Calculated properties

According to LAK, Ca2FeCo3Si2P2 [C2] (-1.2% biaxial strain in the (001) plane) has a mean density of states in a window of roughly ±0.2 eV centred on EF of 0.349 states/eV per atom.
At the r²SCAN level, YMg2SbO6 [R3, #146] (remark: doubtful) shows a directionally averaged hole effective mass (harmonic mean) of 3.779 m_0.
According to DFT-LDA, NbAsS [Immm] has a mean density of states in a window of roughly ±0.2 eV centred on EF of 0.719 states/eV per atom.
According to PBEsol+D3, ZnIn2SnO6 [R3] (+1.2% uniaxial strain along [0001]) has an energy difference ΔE with respect to the unstrained lattice of 1.280 meV/atom and an axial stress under uniaxial loading (tensile positive) of 1.851 GPa.
According to GGA-PBEsol, Mg4RhAg [P4/mmm, #123] has a lowest optical-branch frequency at the BZ center (negative for an imaginary mode) of 64.24 cm-1, a ρab (phonon-limited, 300 K) of 6.114 uOhm cm, a phonon resistivity ρph parallel to c at T = 300 K of 7.523 uOhm cm, a λep of 0.187 and an electronic mean free path at T = 300 K of 22.62 nm.
At the PET-MAD-S 1.6 (machine-learned potential) level, RaCd2Sb2 [P-3m1] (at 4 GPa) shows a V/N of 31.5 Å3/atom.
According to PBEsol+U, Ni2VPO7 [Cm, #8] has a maximum site-projected spin moment of 1.787 μB.
According to r²SCAN, TaVCu6Zn4 [I4/mmm, #139] (under an applied pressure of 5 GPa) has a lowest optical-branch frequency at the BZ center (negative for an imaginary mode) of 92.79 cm-1.
At the HSE06+D3 level, ZrN2O6F2 [P-3m1, #164] shows a lowest optical-branch frequency at the BZ center (negative for an imaginary mode) of -102.0 cm-1.
According to PET-OMat-S (machine-learned potential), InAl3BP5 [R3m, #160] has an incompressibility of 82 GPa.
At the BLYP level, ordered Sr0.5Ca0.5Br [R-3m, #166] ([1-100] axis strained uniaxially by +1.5%) shows a mean density of states in a window of roughly ±0.2 eV centred on EF of 0.514 states/eV per atom, an average electron speed at the Fermi level of 3.291 10⁵ m/s, an energy difference ΔE with respect to the unstrained lattice of 0.382 meV/atom and an axial stress under uniaxial loading (tensile positive) of 0.219 GPa.
At the r2SCAN+rVV10 level, BN [P6_3/mmc, #194] (starting from the NiAs-type structure) shows a D_calc of 3.837 g/cm^3, a mean NN distance of 1.751 Å, a lattice parameter a of 2.490 Å, a lattice parameter c of 4.000 Å and a shortest interatomic distance involving B of 1.751 Å. When BN (cubic, F-43m) is measured, the density is 3.47 g/cm³ (298 K).
According to PET-MAD-S 1.6 (machine-learned potential), Ti2MoAlN2 [Imm2, #44] (under an applied pressure of 16 GPa) (remark: without LO-TO splitting) has a highest Γ-point phonon frequency of 741 cm-1.
At the SevenNet-0 (machine-learned potential) level, SrCo3Al2 [P6/mmm, #191] shows a V/N of 16.0 Å3/atom.
At the DFT-LDA level, ZrTa3Ge2 [I4mm, #107] shows a mean density of states in a window of roughly ±0.2 eV centred on EF of 0.378 states/eV per atom.
At the r2SCAN+D3(BJ) level, ScO2 [P-1, #2] ([001] axis strained uniaxially by +1%) shows a mean density of states in a window of roughly ±0.2 eV centred on EF of 0.309 states/eV per atom, an energy difference ΔE with respect to the unstrained lattice of 0.468 meV/atom and an axial stress under uniaxial loading (tensile positive) of 1.420 GPa.
According to PET-OMAD-S (machine-learned potential), Rb2LuGaBrCl5 [P1, #1] (remark: doubtful) has an incompressibility of 22 GPa.
According to MS1, TiW2NbSi4 [Pmm2] has a calculated band gap Eg of 0.00 eV.
According to HISS, RhSn [P6_3/mmc, #194] (remark: without LO-TO splitting) has a highest Γ-point phonon frequency of 222 cm-1.
According to GGA-PBEsol, BiInO3 [Pmc21] has an E_f of -1.38 eV per atom.
At the mBEEF level, NbPdGe [P6_3/mmc, #194] shows a V/N of 15.4 Å3/atom.
At the DFT-LDA level, Ge3Si2C [P3m1] (+1% biaxial strain in the (10-10) plane) shows a calculated band gap Eg of 0.00 eV.
At the TASK level, Cs3RbAg2Bi2 [Pm] shows a directionally averaged hole effective mass (harmonic mean) of 2.374 m_0.
At the PET-OMat-S+D3(BJ) (machine-learned potential) level, GaSeCl [P2_1/m, #11] shows a V/N of 26.0 Å3/atom.